formula	space group	system	measured	theory	remark	result
ordered Hf$_{0.5}$Ti$_{0.5}$O$_{2}$	I4$_{1}$/a	-	-	PBE	doubtful: it includes the strain energy of another functional's geometry	mixing energy relative to HfO$_{2}$ and TiO$_{2}$ in the P42/nmc structure -58.48 meV/atom
PbSeO$_{3}$	P2$_{1}$/m	ultrathin sheet, 1L	bulk PbSeO3 (P21/m): band gap 3.17 eV	rev-vdW-DF2	-	calculated energy gap 3.62 eV
Sn$_{2}$PbSi	P2$_{1}$/m	antimony on the lead site, 1 out of 8	-	LDA	doubtful: it includes the strain energy of another functional's geometry	substitution energy E$_{sub}$ -0.04 eV
AlAuSb4O12	P2/m, #10	-	-	r2SCAN+SOC	-	density of states N(E) averaged over approximately E$_{F}$ ± 0.4 eV 0.098 states/eV per atom
MnBi$_{2}$Se$_{2}$Te$_{2}$	-	zirconium on the bismuth site in a sheet, 1 out of 8	-	PBE	doubtful: the moment doesn't fit the electron count, so bands are partly filled on this k-mesh	total magnetic moment per cell 19.66 μB; highest spin magnetic moment among all atomic sites 4.191 μB
MoNbN$_{2}$	P$\bar{6}$m2	neutral missing molybdenum atom, 36-atom supercell, referenced to the pure elements	-	PBEsol	doubtful: it includes the strain energy of another functional's geometry	formation enthalpy -1.03 eV
Mo$_{2}$Ga$_{5}$	P4/mbm	-	-	PET-OMat-S (machine-learned potential)	without LO-TO splitting	highest phonon wavenumber at q = 0 (without LO–TO splitting) 264 cm^-1
LiIrGa2	Fm-3m	-	-	r2SCAN	-	density of states N(E) averaged over approximately E$_{F}$ ± 0.2 eV 0.355 states/eV per atom; average v$_{F}$ 8.715 10⁵ m/s